Task: estimate the r2SCAN ΔSCF on r2SCAN+rVV10 geometries result for a C atom (in C4H12NSi; bonded to N and 3 C) of the adsorbed product of the step O-H* + SiH2(NHtBu)2 → O-SiH2(NHtBu)* + tBuNH2 on α-cristobalite SiO₂(101) surface with 4.9 single silanol groups per nm² (adsorption density 0.61 nm⁻²) (remark: its lab check passed, but had no case like this; the product may have lower forms).
Answer: core-level C 1s binding energy (from the vacuum level of the adsorbate-free surface, calibrated to one measured line) 291.67 eV

Task: estimate the PBEsol ΔSCF on r2SCAN+rVV10 geometries result for a C atom (in C3H9Si; bonded to 3 H and Si; one of 3 alike) of reacted SiMe3Cl (split into C3H9Si (on O) and Cl (on Mo)) on Mo(110)-(2×1) with 0.5 ML of O in threefold hollow sites (adsorption density 0.89 nm⁻²) (remark: its lab check passed, but had no case like this; other products may be lower).
Answer: core-level C 1s binding energy (from the Fermi level, calibrated to one measured line) 284.03 eV

Q: What does PBEsol ΔSCF on r2SCAN+rVV10 geometries give for a C atom (in C8H10ORu; bonded to H, 2 C and Ru; one of 5 alike) of reacted RuCpEt(CO)2 (split into C8H10ORu (on Ru) and CO (on Ru)) on adsorbate-free Ru(0001) (adsorption density 0.99 nm⁻²) (remark: its lab check passed, but had no case like this; other products may be lower; a charge-transfer final state, so the main line may lie higher)?
A: The core-level C 1s binding energy (from the Fermi level, calibrated to one measured line) is 284.81 eV.

Q: What does HSE06 ΔSCF on r2SCAN+rVV10 geometries give for a C atom (bonded to 3 H and Si; C-Si 1.84 Å) of intact adsorbed SiMe2(NMe2)2 on a-Al₂O₃ functionalized with OH at 7.2 groups/nm² (adsorption density 0.90 nm⁻²) (remark: its lab check passed, but had no case like this; one small patch, and a learned potential made the glass; the surface is metastable, as it has a lower form)?
A: The core-level C 1s binding energy (from the vacuum level of the adsorbate-free surface, calibrated to one measured line) is 289.70 eV.

Task: estimate the r2SCAN ΔSCF on r2SCAN+rVV10 geometries result for a C atom (bonded to 3 H and C; C-C 1.53 Å) of gaseous 2,2,6,6-tetramethyl-3,5-heptanedione (enol) (Hthd) (isolated molecule).
Answer: core-level C 1s binding energy (from the vacuum level, calibrated to one measured line) 290.15 eV, core-level C 1s binding-energy shift (relative to C bonded to 4 H in gaseous CH4) -0.69 eV, initial-state part of the C 1s shift (relative to C bonded to 4 H in gaseous CH4) 0.13 eV and final-state (screening) part of the C 1s shift (relative to C bonded to 4 H in gaseous CH4) -0.82 eV

Task: estimate the r2SCAN ΔSCF on r2SCAN+rVV10 geometries result for a C atom (in C9H24HfN3O3; bonded to 2 H, N and C; one of 2 alike) of the adsorbed product of the step O-Hf(NEtMe)3* + O3 → O-Hf(NEtMe)2(NMeCHMe-OOOH)* (earlier: Hf(NEtMe)4 binds at O-H and loses NEtMe as HNEtMe) on hydroxylated monoclinic HfO₂(1̄11) surface (2.3 terminal OH/nm², 2.3 bridging OH/nm²) (adsorption density 0.76 nm⁻²) (remark: its lab check passed, but had no case like this; the product may have lower forms).
Answer: core-level C 1s binding energy (from the vacuum level of the adsorbate-free surface, calibrated to one measured line) 290.74 eV